Calculated properties

Task: estimate the DFT (LDA) result for (Li, Zr)-codoped w-GaN with Li on 12.5% and Zr on 25% of cation sites (stress-free, one quasi-random Ga30Zr12Li6N48 cell, uniform polarization reversal through the layered hexagonal structure) (remark: the same calculation in r2SCAN+rVV10 missed its lab check; real films switch at far lower fields).
Answer: intrinsic switching field from the maximum slope of the energy path, forward 13.1 MV/cm and intrinsic coercive field for backward switching, from the steepest slope of the energy path 14.2 MV/cm

Q: What does r2SCAN+rVV10 give for vacancy-compensated Cr-doped Pca2₁ HfO₂, Cr on 12.5% of cation sites and vacancies on 3.12% of O sites (stress-free, one quasi-random Hf28Cr4O62 cell, uniform polarization reversal with the polar and spacer layers swapping roles) (remark: this method missed its lab check; another path to the same state is lower; real films switch at far lower fields)?
A: The intrinsic switching field from the maximum slope of the energy path, forward is 16.9 MV/cm and the intrinsic coercive field for backward switching, from the steepest slope of the energy path is 15.7 MV/cm.

Task: estimate the DFT (PBEsol) result for orthorhombic Pca2₁ Hf₀.₅Zr₀.₅O₂ ((011) film at +2% biaxial strain, one quasi-random Hf16Zr16O64 cell, uniform polarization reversal through the tetragonal structure) (remark: the same calculation in r2SCAN+rVV10 missed its lab check; the tetragonal structure is distorted; real films switch at far lower fields).
Answer: intrinsic switching field from the maximum slope of the energy path, forward 12.9 MV/cm and intrinsic coercive field for backward switching, from the steepest slope of the energy path 12.9 MV/cm

Task: estimate the DFT (PBEsol) result for (Mg, Ti)-codoped w-AlN with Mg on 8.33% and Ti on 8.33% of cation sites ((0001) film at +2% biaxial strain, one quasi-random Al40Mg4Ti4N48 cell, uniform polarization reversal through the layered hexagonal structure) (remark: the same calculation in r2SCAN+rVV10 missed its lab check; real films switch at far lower fields).
Answer: intrinsic switching field from the maximum slope of the energy path, forward 17.5 MV/cm and intrinsic coercive field for backward switching, from the steepest slope of the energy path 16.5 MV/cm

Task: estimate the DFT (PBEsol) result for (Sr, Si)-codoped w-GaN with Sr on 8.33% and Si on 8.33% of cation sites (stress-free, one quasi-random Ga40Sr4Si4N48 cell, uniform polarization reversal through the layered hexagonal structure) (remark: the same calculation in r2SCAN+rVV10 missed its lab check; real films switch at far lower fields).
Answer: intrinsic switching field from the maximum slope of the energy path, forward 43.4 MV/cm and intrinsic coercive field for backward switching, from the steepest slope of the energy path 45.8 MV/cm

Q: What does r2SCAN+rVV10 give for polar orthorhombic (Pca21) HfO2 with Ba on 6.25% of the cation sites and Mo on 6.25% of the cation sites (stress-free, one quasi-random Hf28Ba2Mo2O64 cell, uniform polarization reversal with oxygen crossing the cation planes, through Pbcm) (remark: this method missed its lab check; real films switch at far lower fields)?
A: The intrinsic switching field from the maximum slope of the energy path, forward is 15.8 MV/cm and the intrinsic coercive field for backward switching, from the steepest slope of the energy path is 14.4 MV/cm.

Task: estimate the DFT (PBEsol) result for anion-doped polar o-Hf₀.₅Zr₀.₅O₂ with 3.12% of the anion sites occupied by N and 1.56% of the O sites vacant as charge compensation ((111) film at 0% biaxial strain, one quasi-random Hf16Zr16O61N2 cell, uniform polarization reversal with the polar and spacer layers swapping roles) (remark: the same calculation in r2SCAN+rVV10 missed its lab check; real films switch at far lower fields).
Answer: intrinsic switching field from the maximum slope of the energy path, forward 12.5 MV/cm and intrinsic coercive field for backward switching, from the steepest slope of the energy path 8.3 MV/cm

Task: estimate the DFT (LDA) result for polar orthorhombic (Pca21) HfO2 with Ca on 3.12% of the cation sites and Nb on 6.25% of the cation sites (stress-free, one quasi-random Hf29Nb2CaO64 cell, uniform polarization reversal with oxygen crossing the cation planes, through Pbcm) (remark: the same calculation in r2SCAN+rVV10 missed its lab check; real films switch at far lower fields).
Answer: intrinsic switching field from the maximum slope of the energy path, forward 18.9 MV/cm and intrinsic coercive field for backward switching, from the steepest slope of the energy path 19.5 MV/cm

Q: What does r2SCAN+rVV10 give for vacancy-compensated Lu-doped Pca2₁ HfO₂, Lu on 6.25% of cation sites and vacancies on 1.56% of O sites ((111) film at +2% biaxial strain, one quasi-random Hf30Lu2O63 cell, uniform polarization reversal with the polar and spacer layers swapping roles) (remark: this method missed its lab check; another path to the same state is lower; real films switch at far lower fields)?
A: The intrinsic switching field from the maximum slope of the energy path, forward is 15.9 MV/cm and the intrinsic coercive field for backward switching, from the steepest slope of the energy path is 14.5 MV/cm.

Task: estimate the DFT (r2SCAN) result for vacancy-compensated Tb-doped Pca2₁ HfO₂, Tb on 6.25% of cation sites and vacancies on 1.56% of O sites (stress-free, one quasi-random Hf30Tb2O63 cell, uniform polarization reversal with oxygen crossing the cation planes, through Pbcm) (remark: the same calculation in r2SCAN+rVV10 missed its lab check; real films switch at far lower fields).
Answer: intrinsic switching field from the maximum slope of the energy path, forward 19.2 MV/cm and intrinsic coercive field for backward switching, from the steepest slope of the energy path 19.0 MV/cm

Task: estimate the DFT (r2SCAN) result for polar orthorhombic (Pca21) HfO2 with Se on 3.12% of the anion sites (stress-free, Hf32O62Se2 cell, uniform polarization reversal with oxygen crossing the cation planes, through Pbcm) (remark: the same calculation in r2SCAN+rVV10 missed its lab check; real films switch at far lower fields).
Answer: intrinsic switching field from the maximum slope of the energy path, forward 13.5 MV/cm and intrinsic coercive field for backward switching, from the steepest slope of the energy path 13.5 MV/cm

Q: What does DFT (LDA) give for polar orthorhombic (Pca21) ZrO2 with Pr on 6.25% of the cation sites and compensating vacancies on 1.56% of the O sites (stress-free, one quasi-random Zr30Pr2O63 cell, uniform polarization reversal with oxygen crossing the cation planes, through Pbcm) (remark: the same calculation in r2SCAN+rVV10 missed its lab check; real films switch at far lower fields)?
A: The intrinsic switching field from the maximum slope of the energy path, forward is 15.3 MV/cm and the intrinsic coercive field for backward switching, from the steepest slope of the energy path is 14.5 MV/cm.

Q: What does DFT (r2SCAN) give for vacancy-compensated Ho-doped Pca2₁ Hf₀.₅Zr₀.₅O₂, Ho on 12.5% of cation sites and vacancies on 3.12% of O sites (stress-free, one quasi-random Hf14Zr14Ho4O62 cell, uniform polarization reversal with oxygen crossing the cation planes, through Pbcm) (remark: the same calculation in r2SCAN+rVV10 missed its lab check; real films switch at far lower fields)?
A: The intrinsic switching field from the maximum slope of the energy path, forward is 22.5 MV/cm and the intrinsic coercive field for backward switching, from the steepest slope of the energy path is 29.8 MV/cm.

Task: estimate the DFT (LDA) result for vacancy-compensated Mg-doped Pca2₁ Hf₀.₅Zr₀.₅O₂, Mg on 6.25% of cation sites and vacancies on 3.12% of O sites ((111) film at 0% biaxial strain, one quasi-random Hf15Zr15Mg2O62 cell, uniform polarization reversal with oxygen crossing the cation planes, through Pbcm) (remark: the same calculation in r2SCAN+rVV10 missed its lab check; real films switch at far lower fields).
Answer: intrinsic switching field from the maximum slope of the energy path, forward 20.5 MV/cm and intrinsic coercive field for backward switching, from the steepest slope of the energy path 16.4 MV/cm

Task: estimate the DFT (LDA) result for w-Zn₀.₆₇Mg₀.₃₃O:Ca with Ca at 8.33% of cation sites (stress-free, one quasi-random Zn28Mg16Ca4O48 cell, uniform polarization reversal through the layered hexagonal structure) (remark: the same calculation in r2SCAN+rVV10 missed its lab check; real films switch at far lower fields).
Answer: intrinsic switching field from the maximum slope of the energy path, forward 9.8 MV/cm and intrinsic coercive field for backward switching, from the steepest slope of the energy path 10.2 MV/cm

Q: What does DFT (PBEsol) give for polar orthorhombic (Pca21) ZrO₂ with Al on 3.12% of the cation sites and V on 3.12% of the cation sites (stress-free, one quasi-random Zr30AlVO64 cell, uniform polarization reversal with the polar and spacer layers swapping roles) (remark: the same calculation in r2SCAN+rVV10 missed its lab check; real films switch at far lower fields)?
A: The intrinsic switching field from the maximum slope of the energy path, forward is 6.9 MV/cm and the intrinsic coercive field for backward switching, from the steepest slope of the energy path is 6.5 MV/cm.